DFT results

With DFT (r2SCAN), we obtain for a (001) slab of Cs2Na3TlO4 in #14 (terminated by Na over Na and O, from the bulk band edges) an electron affinity of 1.30 eV.

With hybrid DFT (HSE06), we obtain for a (001) slab of BaLaBi2S6 in #14 (terminated by Bi (out of BiS) over S, S (out of BiS), Ba, S, LaS, S, Bi, S, S, Bi, S, LaS, S, Ba and BiS, from the bulk band edges) an electron affinity of 2.76 eV.

Calculations on a (001) slab of Sm3OsO7 in #63 (terminated by Sm2O3 over 2 O, from the bulk band edges) with DFT (r2SCAN) (remark: 4f levels left out) yield an electron affinity of 2.43 eV.

With DFT (r2SCAN), we obtain for a (100) slab of neodymium mononitride (NdN) in #225 (terminated by NdN over NdN, from the bulk band edges) (remark: 4f levels left out) an electron affinity of 3.04 eV.

With hybrid DFT (HSE06), we obtain for a (110) slab of CdSb2 in #98 (terminated by half a layer of Cd over 2 Sb, from the bulk band edges) an electron affinity of 4.15 eV.

With hybrid DFT (HSE06), we obtain for the (10-14) surface of LiBiF6 in R-3 (ending in half a plane of F over half a plane of F and LiBiF2, from the bulk band edges) an electron affinity of 7.15 eV.

Calculations on a (001) slab of ordered Cd0.5Zn0.5S in #115 (terminated by half a layer of Cd over S, from the bulk band edges) with DFT (r2SCAN) yield an electron affinity of 3.62 eV.

Calculations on a (001) slab of La2BiCuS5 in #62 (terminated by Cu over S, from the bulk band edges) with DFT (r2SCAN) yield an electron affinity of 3.89 eV.

With DFT (r2SCAN), we obtain for a (100) slab of Ba2NdRuO6 in #12 (terminated by O over 2 Ba, from the bulk band edges) (remark: 4f levels left out) an electron affinity of 2.38 eV.

With DFT (r2SCAN), we obtain for a (01-12) slab of rhombohedral gallium trifluoride (terminated by half a layer of F over F and Ga, from the bulk band edges) an electron affinity of 5.89 eV.

With r2SCAN+U, we obtain for the (101) surface of Nd4Ni3O8 in I4/mmm (ending in NiO over O, from the bulk band edges) (remark: 4f levels left out) an electron affinity of 3.65 eV.

With r2SCAN+rVV10, we obtain for a (10-11) slab of InSiTe3 in #162 (terminated by Te over In, from the bulk band edges) an electron affinity of 4.72 eV.

When BN (cubic, F-43m) is measured, the electron affinity is -0.3 eV. With hybrid DFT (HSE06), we obtain for a (010) slab of boron nitride (BN) in #42 (terminated by BN over BN, from the bulk band edges) an electron affinity of 1.69 eV.

With r2SCAN+rVV10, we obtain for a (11-1) slab of Mg2Sn2AsP3 in #5 (terminated by MgSnP2 over MgSnAsP, from the bulk band edges) an electron affinity of 4.04 eV.

Calculations on the (100) surface of ScAlO3 perovskite in Pnma (ending in 2 O over Sc, from the bulk band edges) with hybrid DFT (HSE06) yield an electron affinity of 1.21 eV.

Calculations on a (100) slab of inverse spinel nickel gallium oxide in #91 (terminated by half a layer of O over half a layer of Ga2O2 and NiGa3O4, from the bulk band edges) with r2SCAN+U yield an electron affinity of 4.59 eV.

With DFT (r2SCAN), we obtain for the (100) surface of Y2Si2O7 in Pnma (ending in 2 O over Si, from the bulk band edges) an electron affinity of 2.38 eV.

When HfO2 (phase not stated) is measured, the electron affinity is 2.7 eV. Calculations on the (11-1) surface of monoclinic HfO2 in P21/c (ending in O over O and O, from the bulk band edges) with hybrid DFT (HSE06) yield an electron affinity of 2.23 eV.

Calculations on a (10-11) slab of KScO2 in #166 (terminated by half a layer of K over O, from the bulk band edges) with DFT (r2SCAN) yield an electron affinity of -0.99 eV.

With hybrid DFT (HSE06), we obtain for the (20-1) surface of Rb2WO4 in C2/m (ending in Rb over O, from the bulk band edges) an electron affinity of -0.42 eV.

With hybrid DFT (HSE06), we obtain for the (211) surface of CrN in Immm (ending in N over Cr, from the bulk band edges) an electron affinity of 3.97 eV.

With hybrid DFT (HSE06), we obtain for the (10-11) surface of Mg2SeS in R-3m (ending in half a plane of Se over Mg, from the bulk band edges) an electron affinity of 3.29 eV.

Calculations on a (111) slab of beryllium diphosphide (BeP2) in #92 (terminated by BeP2 over 3 P, from the bulk band edges) with hybrid DFT (HSE06) yield an electron affinity of 4.08 eV.

With hybrid DFT (HSE06), we obtain for a (10-14) slab of AgNi(SO4)2 in #148 (terminated by O over O and O, from the bulk band edges) an electron affinity of 7.55 eV.